PBEsol on HSE06 geometries run on GaN with SiO2 films on its polar faces, N vacancy with added O (charge +1; 1.3 Å into the GaN from the interface at the Ga face (0001) of GaN; nearest its centre are O at 0.0 Å, Ga at 2.0 Å and Ga at 2.1 Å) in a stack (remark: atoms' shifts narrowly missed their lab check; one small model of the interface) finished: initial-state N 1s BE shift due to the defect for the atom with the higher of 2 distinct values 3.2 Å from its center = 0.62 eV, initial-state O 1s XPS shift produced by the defect at a single atomic site 3.2 Å from its center = 0.67 eV, defect-induced N 1s XPS binding energy shift in the initial-state approximation for the one atom of the lower-valued of 2 types located 3.3 Å from the center of the defect = 0.45 eV, initial-state N 1s BE shift due to the defect for the atom with the higher of 2 distinct values 3.3 Å from its center = 0.53 eV
PBEsol on HSE06 geometries run on SiO2/Si3N4 interface, N vacancy (charge 0; spin moment 1 μB; 6.2 Å into the amorphous Si3N4 from the interface; nearest its centre are N at 1.0 Å, Si at 1.9 Å and Si at 2.1 Å) in a stack (remark: atoms' shifts narrowly missed their lab check; one small model of the interface) finished: initial-state N 1s BE shift due to the defect for the atom with the higher of 2 distinct values 3.3 Å from its center = 0.07 eV, initial-state N 1s XPS shift produced by the defect at a single atomic site 3.4 Å from its center = 0.47 eV, defect-induced Si 2p XPS binding energy shift in the initial-state approximation for the one atom of the lower-valued of 2 types located 3.4 Å from the center of the defect = -0.03 eV, initial-state Si 2p BE shift due to the defect for the atom with the higher of 2 distinct values 3.4 Å from its center = 0.13 eV